Computed values

compound & space group & case & functional & remark & net spin moment [μB per atom] & measured \\
\hline
CoPt2Ni & Cmmm & +0.75% biaxial strain in the (100) plane & PBE & not the ground state & 0.0 & - \\
H6LaNd & R-3m & - & PBE & - & 0.4 & - \\
layered perovskite Sr2RuO4 & I4/mmm & -0.8% biaxial strain in the (001) plane & PBE & - & 0.0 & - \\
K2LiCr3F12 & R-3m & - & r²SCAN & - & 0.5 & - \\
Ga2LiNi & Fm-3m & in the LiPtGa2 lattice & r²SCAN & - & 0.0 & - \\
Ba2FeNbO6 (barium iron niobate) & P4/mmm & - & LAK & - & 0.5 & - \\
Hg2Mn2N & Cmmm & - & LDA & - & 0.0 & - \\
C2CoNi & P4/mmm & - & PBE & - & 0.2 & - \\
Mn2NiZnAl4 & Pmmm & -1.5% biaxial strain in the (001) plane & PBE & - & 0.6 & - \\
CrGaO5Sr2 & Ima2 & - & r²SCAN & - & 0.0 & - \\
orthorhombic lithium manganese(III) oxide & - & biaxially strained by +1.5% in the (010) plane, cell otherwise fixed & PBEsol & - & 0.0 & - \\
FeMnNi6 & P4/mmm & (001)-plane biaxial strain: -0.5% & PBEsol & - & 1.2 & - \\
MoSe3Y & P3m1 & (0001)-plane biaxial strain: +1.2% & r²SCAN & - & 0.4 & - \\
cubic lanthanum ferrite & Pm-3m & - & PW91 & - & 0.6 & LaFeO3 (orthorhombic perovskite, Pnma): saturation moment per atom = 0.0088 μB (single crystal, in a saturating field, weak ferromagnetic moment of canted antiferromagnet, bulk) \\
GdRuSn4 & I4/mcm & - & PBE+U & - & 0.0 & - \\
MnFe2Pt & P-6m2 & - & r²SCAN & - & 2.5 & - \\
L12 FePd3 & - & - & PBEsol & - & 1.1 & saturation moment per atom = 1 μB (Cu3Au type, approximate value) \\
LiFeAlF6 & P321 & - & PBE+U & - & 0.4 & - \\
CoCu2In & P2/m & in the CoCu2Al lattice & PBEsol & - & 0.0 & - \\
AgCoCuSn & F-43m & pressure: 2.5 GPa & PBEsol & doubtful & 0.1 & - \\
L12 NiPt3 & - & (110)-plane biaxial strain: -3.6% & PBE & - & 0.0 & - \\
MnS3Sb & R-3 & (0001)-plane biaxial strain: -2.4% & HSE06 & - & 0.0 & - \\
Fe3NiSb4 & P2/m & - & PBEsol & doubtful & 0.2 & - \\
NaCl-type thulium arsenide & - & - & PBEsol & doubtful: the cells may be in different spin or electronic states, so their differences needn't come from the stated change & 0.8 & - \\